the aqueous conversion of [VO(OH)3(H2O)]⁻ (distorted trigonal bipyramidal, doublet) to [VO(OH)3]⁻ (tetrahedral, doublet), balanced by liquid water / r2SCAN-D4/SMD//B3LYP-D4 with no outer waters (remark: not checked against measurements) / ΔG° at 25 °C: 10.6 kJ mol⁻¹
aqueous conversion of [FeF(OH)(H2O)4] (octahedral, quintet) to [FeF(OH)(H2O)2] (tetrahedral, quintet), balanced with H2O(l) / ωB97M-V/SMD//B3LYP-D4 with no outer waters (remark: not checked against measurements) / ΔG° at 25 °C: 0.0 kJ mol⁻¹
aqueous conversion of [Ta(NO3)(OH)4(H2O)] (distorted octahedral, singlet, ligand bound by 1 O) to [Ta(NO3)(OH)4] (octahedral, singlet, ligand bound by 2 O), balanced by liquid water; ligand, in any protonation state: nitrate / r2SCAN-D4/SMD//B3LYP-D4 with no outer waters (remark: not checked against measurements) / ΔG° at 25 °C: 9.7 kJ mol⁻¹
aqueous conversion of [Hf(CH4N2O)(OH)4(H2O)] (octahedral, singlet, ligand bound by 1 carbonyl O) to [Hf(CH4N2O)(OH)4] (trigonal bipyramidal, singlet, ligand bound by 1 carbonyl O), balanced by liquid water; ligand, in any protonation state: urea / PBE0-D3(BJ)/SMD//B3LYP-D4 with no outer waters (remark: not checked against measurements) / ΔG° at 25 °C: 4.4 kJ mol⁻¹
aqueous conversion of [Co(NH3)6]²⁺ (octahedral, quartet) to [Co(NH3)6]²⁺ (octahedral, doublet) / r2SCAN-D4/SMD//B3LYP-D4 with no outer waters (remark: not checked against measurements) / ΔG° at 25 °C: 22.2 kJ mol⁻¹
the aqueous conversion of [Ce(HO2)(H2O)7]³⁺ (distorted capped square antiprismatic, singlet, ligand bound by 1 O and 1 OH, protonated at coordinated O) to [Ce(HO2)(H2O)8]³⁺ (bicapped square antiprismatic, singlet, ligand bound by 1 O and 1 OH, protonated at coordinated O), balanced by liquid water; ligand, in any protonation state: peroxide / LC-ωPBE-D3(BJ)/SMD//B3LYP-D4 with no outer waters (remark: not checked against measurements) / ΔG° at 25 °C: 25.6 kJ mol⁻¹
aqueous conversion of [Zn(C2H3N3)(H2O)5]²⁺ (octahedral, singlet, ligand bound by 1 ring N, protonated at ring N) to [Zn(C2H3N3)(H2O)4]²⁺ (trigonal bipyramidal, singlet, ligand bound by 1 ring N, protonated at ring N), balanced by liquid water; ligand, in any protonation state: 1,2,3-triazole / r2SCAN-D4/SMD//B3LYP-D4 with no outer waters (remark: not checked against measurements) / ΔG° at 25 °C: 11.9 kJ mol⁻¹
aqueous conversion of [FeF2(H2O)4]⁺ (octahedral, sextet) to [FeF2(H2O)5]⁺ (pentagonal bipyramidal, sextet), balanced with H2O(l) / LC-ωPBE-D3(BJ)/SMD//B3LYP-D4 with no outer waters (remark: not checked against measurements) / ΔG° at 25 °C: 55.5 kJ mol⁻¹
the aqueous conversion of [Al(C6H13NO4)(OH)(H2O)4]²⁺ (octahedral, singlet, ligand bound by 1 carboxyl O, protonated at alcohol O ×2 and amine N) to [Al(C6H12NO4)(H2O)3]²⁺ (octahedral, singlet, ligand bound by 1 alcohol OH, 1 amine N and 1 carboxyl O, protonated at alcohol O and coordinated alcohol O), balanced by liquid water; ligand, in any protonation state: bicinate / ωB97M-V/SMD//B3LYP-D4 with no outer waters (remark: not checked against measurements) / ΔG° at 25 °C: -0.6 kJ mol⁻¹
the aqueous conversion of [Ta(OH)3(H2O)3]²⁺ (distorted octahedral, singlet) to [Ta(OH)3(H2O)4]²⁺ (pentagonal bipyramidal, singlet), balanced by liquid water / PBE0-D3(BJ)/SMD//B3LYP-D4 with no outer waters (remark: not checked against measurements) / ΔG° at 25 °C: 18.8 kJ mol⁻¹
the aqueous conversion of [In(NH3)2(OH)(H2O)3]²⁺ (distorted octahedral, singlet) to [In(NH3)2(OH)(H2O)4]²⁺ (pentagonal bipyramidal, singlet), balanced by liquid water / LC-ωPBE-D3(BJ)/SMD//B3LYP-D4 with no outer waters (remark: not checked against measurements) / ΔG° at 25 °C: 28.5 kJ mol⁻¹
aqueous conversion of [MoO(OH)2(H2O)3]⁺ (distorted octahedral, doublet) to [MoO(OH)2(H2O)2]⁺ (square pyramidal, doublet), balanced with H2O(l) / ωB97M-V/SMD//B3LYP-D4 with no outer waters (remark: not checked against measurements) / ΔG° at 25 °C: 10.9 kJ mol⁻¹
aqueous conversion of [Zr(C2H3O2)(OH)(H2O)6]²⁺ (square antiprismatic, singlet, ligand bound by 1 carboxyl O) to [Zr(C2H3O2)(OH)(H2O)4]²⁺ (pentagonal bipyramidal, singlet, ligand bound by 2 carboxyl O), balanced by liquid water; ligand, in any protonation state: acetate / ωB97M-V/SMD//B3LYP-D4 with 12 explicit outer waters and a learned potential's vibrations (remark: not checked against measurements; unsure by about 10 kJ/mol) / ΔG° at 25 °C: 9.0 kJ mol⁻¹
aqueous conversion of [Fe(NH2OH)2(H2O)4]³⁺ (octahedral, sextet, ligand bound by 2 O on N, protonated at amine N ×2) to [Fe(NH2OH)2(H2O)5]³⁺ (capped octahedral, sextet, ligand bound by 2 O on N, protonated at amine N ×2), balanced by liquid water; ligand, in any protonation state: hydroxylamine / LC-ωPBE-D3(BJ)/SMD//B3LYP-D4 with no outer waters (remark: not checked against measurements) / ΔG° at 25 °C: 45.3 kJ mol⁻¹
the aqueous conversion of [In(C2H7NO)(OH)(H2O)3]²⁺ (distorted octahedral, singlet, ligand bound by 1 alcohol OH and 1 amine N, protonated at coordinated alcohol O) to [In(C2H7NO)(OH)(H2O)4]²⁺ (octahedral, singlet, ligand bound by 1 amine N, protonated at alcohol O), balanced by liquid water; ligand, in any protonation state: ethanolamine / r2SCAN-D4/SMD//B3LYP-D4 with no outer waters (remark: not checked against measurements) / ΔG° at 25 °C: 9.6 kJ mol⁻¹
the aqueous conversion of [As(C3H2O4)(OH)4]⁻ (trigonal bipyramidal, singlet, ligand bound by 1 carboxyl O) to [As(C3H3O4)(OH)5]⁻ (octahedral, singlet, ligand bound by 1 carboxyl O, protonated at carboxyl O), balanced by liquid water; ligand, in any protonation state: malonate / ωB97M-V/SMD//B3LYP-D4 with no outer waters (remark: not checked against measurements) / ΔG° at 25 °C: 16.6 kJ mol⁻¹